At the DFT-r2SCAN level, ordered Na0.5Li0.5Pt2Al4 (R-3m, no. 166) shows an elongation of the equilibrium crystal shape of 1, an ECS flatness of 2.41, an area fraction of the dominant facet family in the Wulff shape of 52 %, an average surface energy of the equilibrium crystal shape of 0.86 J/m2, a formation energy at a particle size of 5 nm of -0.708 eV/atom and a Wulff shape sphericity Ψ of 0.80. At the r2SCAN+rVV10 level, Hg4Te3Se (Pmn21) shows an elongation of the equilibrium crystal shape of 1.54, an ECS flatness of 1.04, an area fraction of the dominant facet family in the Wulff shape of 21 %, an average surface energy of the equilibrium crystal shape of 0.26 J/m2, a formation energy at a particle size of 5 nm of -0.098 eV/atom and a Wulff shape sphericity Ψ of 0.92. At the r2SCAN+rVV10 level, Sn3Sb4 (R-3m, no. 166) shows an elongation of the equilibrium crystal shape of 1, an ECS flatness of 1.28, an area fraction of the dominant facet family in the Wulff shape of 26 %, an average surface energy of the equilibrium crystal shape of 0.48 J/m2, a formation energy at a particle size of 5 nm of 0.121 eV/atom and a Wulff shape sphericity Ψ of 0.92. At the r2SCAN+rVV10 level, face-centered cubic Au shows an elongation of the equilibrium crystal shape of 1, an ECS flatness of 1, an area fraction of the dominant facet family in the Wulff shape of 44 %, an average surface energy of the equilibrium crystal shape of 1.30 J/m2, a formation energy at a particle size of 5 nm of 0.176 eV/atom and a Wulff shape sphericity Ψ of 0.96. Experimentally, Au (Fm-3m) has a mean surface energy of 1.4 J/m² (fcc, solid surface tension). At the r2SCAN+rVV10 level, Cs2MgS3 (C2/m, no. 12) shows an elongation of the equilibrium crystal shape of 1.52, an ECS flatness of 1.18, an area fraction of the dominant facet family in the Wulff shape of 23 %, an average surface energy of the equilibrium crystal shape of 0.31 J/m2, a formation energy at a particle size of 5 nm of -1.228 eV/atom and a Wulff shape sphericity Ψ of 0.90. At the DFT-r2SCAN level, Ga33O47 (Pm) (remark: with most of the surface rearranged) shows an elongation of the equilibrium crystal shape of 1.04, an area fraction of the dominant facet family in the Wulff shape of 55 % and a Wulff shape sphericity Ψ of 0.78. At the DFT-r2SCAN level, ordered Ba0.5Ca1.5La3Sc2Mg3Ge5H3 (P4mm, no. 99) shows an elongation of the equilibrium crystal shape of 1, an ECS flatness of 1.82, an area fraction of the dominant facet family in the Wulff shape of 47 %, an average surface energy of the equilibrium crystal shape of 0.89 J/m2, a formation energy at a particle size of 5 nm of -0.575 eV/atom and a Wulff shape sphericity Ψ of 0.85. According to r2SCAN+rVV10, Ba2LaO3 (Immm, no. 71) has an elongation of the equilibrium crystal shape of 1.08, an ECS flatness of 1.05, an area fraction of the dominant facet family in the Wulff shape of 29 %, an average surface energy of the equilibrium crystal shape of 0.65 J/m2, a formation energy at a particle size of 5 nm of -2.839 eV/atom and a Wulff shape sphericity Ψ of 0.91. At the r2SCAN+rVV10 level, Sr5Pt2CuAgSb4Cl2 (P2/m, no. 10) shows an elongation of the equilibrium crystal shape of 1.05, an ECS flatness of 4.26, an area fraction of the dominant facet family in the Wulff shape of 70 %, an average surface energy of the equilibrium crystal shape of 0.40 J/m2, a formation energy at a particle size of 5 nm of -1.192 eV/atom and a Wulff shape sphericity Ψ of 0.64. According to DFT-r2SCAN, Co5As2 (P6_3cm, no. 185) has an elongation of the equilibrium crystal shape of 1.05, an ECS flatness of 1, an average surface energy of the equilibrium crystal shape of 1.33 J/m2 and a formation energy at a particle size of 5 nm of 0.138 eV/atom. According to DFT-r2SCAN, Sr2Pt(OH)2S2 (C2/m, no. 12) has an elongation of the equilibrium crystal shape of 1.74, an ECS flatness of 1.13, an area fraction of the dominant facet family in the Wulff shape of 23 %, an average surface energy of the equilibrium crystal shape of 0.47 J/m2, a formation energy at a particle size of 5 nm of -1.659 eV/atom and a Wulff shape sphericity Ψ of 0.87. At the DFT-r2SCAN level, Ta5Ni21Pt5Te10 (I4) shows an elongation of the equilibrium crystal shape of 1, an ECS flatness of 8.55, an area fraction of the dominant facet family in the Wulff shape of 82 %, an average surface energy of the equilibrium crystal shape of 0.30 J/m2 and a Wulff shape sphericity Ψ of 0.48. According to DFT-r2SCAN, α-Ga2O3 (R-3c) (remark: with most of the surface rearranged) has an elongation of the equilibrium crystal shape of 1, an ECS flatness of 1.15, an area fraction of the dominant facet family in the Wulff shape of 57 %, an average surface energy of the equilibrium crystal shape of 1.43 J/m2, a formation energy at a particle size of 5 nm of -1.959 eV/atom and a Wulff shape sphericity Ψ of 0.94. At the DFT-r2SCAN level, Ba4Nb14O23 (Cmmm, no. 65) shows an elongation of the equilibrium crystal shape of 1.22, an ECS flatness of 1.26, an area fraction of the dominant facet family in the Wulff shape of 27 %, an average surface energy of the equilibrium crystal shape of 1.21 J/m2, a formation energy at a particle size of 5 nm of -2.609 eV/atom and a Wulff shape sphericity Ψ of 0.86. At the DFT-r2SCAN level, Li3SrMnN3 (R-3, no. 148) shows an elongation of the equilibrium crystal shape of 1, an ECS flatness of 1.76, an area fraction of the dominant facet family in the Wulff shape of 36 %, an average surface energy of the equilibrium crystal shape of 0.92 J/m2, a formation energy at a particle size of 5 nm of -0.670 eV/atom and a Wulff shape sphericity Ψ of 0.89. According to r2SCAN+rVV10, AgSn4Se5 (I4/m) has an elongation of the equilibrium crystal shape of 1, an ECS flatness of 1.08, an area fraction of the dominant facet family in the Wulff shape of 25 %, an average surface energy of the equilibrium crystal shape of 0.41 J/m2, a formation energy at a particle size of 5 nm of -0.314 eV/atom and a Wulff shape sphericity Ψ of 0.95.